Simulation summary

The band of the antisymmetric Si-H stretch of SiH2 bonded to Cl and Si (one mode per cell) at the reacting site after the step SiH2Cl2(g) → SiH2Cl* + Cl* (at the two atoms of one dimer (bare Si and bare Si)) on H/Si(001)-(2×1) (fully covered apart from the reacting sites) (slab model with a cell area of 2.4 nm²) was studied in PBEsol (remark: not checked against measurements; the product may have lower forms), where its I$_{IR}$ per cell (E ⊥ surface) equals 3.0 km/mol.